DFT results

Task: estimate the MACE-MPA-0 (machine-learned potential) result for the (11-20) surface of Cs2PdC2 (space group No. 164) (film thickness 11.5 Å).
Answer: surface energy 0.24 J/m²

Q: What does DFT (PBEsol) give for the (110) surface of rock-salt BaTe (film thickness 4.9 Å)?
A: The ionization energy is 4.44 eV.
When BaTe (cubic, Fm-3m) is measured, the ionisation energy is 4.8 eV (298 K, photoelectric threshold).

Task: estimate the r2SCAN meta-GGA result for a neutral P-on-Al antisite in In3AlP3Sb (space group R3m) (32-atom cell).
Answer: mean outward shift of the defect site's first shell of neighbours 0.023 Å and largest shift of a host atom 0.231 Å

Q: What does DFT (PBEsol) give for the neutral V_Ta defect in HfTa2Ge6 (space group No. 21) (supercell size: 36 atoms)?
A: The density of states within about 0.4 eV of the Fermi level is 0.313 states/eV per atom.

Task: estimate the PBE+D3 result for ZnCuSi2O6 (space group No. 8).
Answer: magnetic moment 0.10 μB per atom

Task: estimate the rev-vdW-DF2 result for Sb substituting for Mo in MoTaTe4 (space group P-6m2) (1 in 4).
Answer: lattice constant a 3.699 Å, lattice constant c 13.62 Å, mean distance from the doped site to its 6 nearest neighbours 2.962 Å and change in volume per atom 3.115 %

Task: estimate the optB88-vdW result for the neutral V_Ag defect in cubic Ag2O (48-atom supercell, Ag-rich conditions) (remark: doubtful: it includes the strain energy of another functional's geometry).
Answer: formation energy -0.14 eV

Task: estimate the DFT (PBE) result for the (001) surface of Mg2ZnO3 (space group No. 71) (film thickness 9.1 Å).
Answer: electron affinity 3.05 eV

Q: What does rSCAN give for a freestanding sheet of GaTe (space group No. 160) (number of layers: 1)?
A: The electron effective mass is 0.27 electron masses.

Q: What does DFT (PBE) give for the neutral V_Ti defect (site 1 of 2) in WTi3O8 (space group No. 65) (24-atom host supercell, chemical potentials taken from the elemental phases)?
A: The formation energy is 4.56 eV.

Task: estimate the DFT (PBEsol) result for Ce substituting for Sc (site 2 of 2) in Sc2GaAlO6 (space group R3) (1 in 8).
Answer: net spin moment of the cell 1 μB and largest spin moment on one atom 0.861 μB

Task: estimate the WC result for the (10-10) surface of stumpflite (PtSb) (film thickness 11.0 Å) (remark: doubtful: it includes the strain energy of another functional's geometry).
Answer: surface energy 0.88 J/m²

Q: What does optB86b-vdW give for a freestanding sheet of SnBiSbTe4 (space group No. 166) (number of layers: 1)?
A: The ionization energy is 5.10 eV.

Task: estimate the DFT-LDA result for K8SnSi3O12 (space group Pm).
Answer: electron effective mass 0.53 electron masses

Q: What does r²SCAN+SOC give for a freestanding sheet of NbW2S3Se3?
A: The work function is 5.59 eV.

Q: What does DFT (PBEsol) give for behierite (BTaO4)?
A: The formation energy is -2.78 eV per atom.

Q: What does r2SCAN meta-GGA give for a neutral Bi vacancy in Rh2Bi (space group Fm-3m) (24-atom cell, Rh-rich)?
A: The formation energy is 3.23 eV.

Q: What does r2SCAN meta-GGA give for the (10-10) surface of cinnabar-type HgSe (film thickness 6.2 Å)?
A: The ionization energy is 5.73 eV.
Experimentally, HgSe (F-43m) has an ionisation energy of 5.8 eV (photoelectric threshold).

Task: estimate the r²SCAN+rVV10 result for Bi substituting for Te (site 3 of 3) in Ga4Te3Se (space group P-3m1) (1 in 18) (remark: doubtful: it includes the strain energy of another functional's geometry).
Answer: substitution energy 1.51 eV

Task: estimate the r2SCAN meta-GGA result for the Zr_Ta defect in TaWMoP3 (space group No. 156) (1 of 4 replaced).
Answer: lattice constant a 3.271 Å, lattice constant c 9.759 Å, mean distance from the doped site to its 6 nearest neighbours 2.584 Å and change in volume per atom 1.286 %

Task: estimate the PET-MAD-S 1.6 (machine-learned potential) result for the (001) surface of K2PdF4 (space group No. 139) (film thickness 6.4 Å).
Answer: surface energy 0.25 J/m²

Task: estimate the r²SCAN+rVV10 result for a freestanding sheet of SnPS3 (space group No. 148) (number of layers: 1).
Answer: hole mass (harmonic mean over directions) 0.475 m_e

Task: estimate the vdW-DF2 result for the Co_Ni defect in NiIrGe (space group No. 129) (with 25% cobalt) (remark: doubtful: the average over energy may be far from the value at the Fermi level itself, and can even change the other way).
Answer: density of states within about 0.4 eV of the Fermi level 0.805 states/eV per atom

Task: estimate the DFT (PBEsol) result for CoPtGeSi (space group P4mm).
Answer: lattice constant a 3.284 Å, lattice constant c 4.977 Å, density 10.97 g/cm³, mean distance to the nearest neighbour 2.365 Å and mean distance from Co to its 6 nearest neighbours 2.453 Å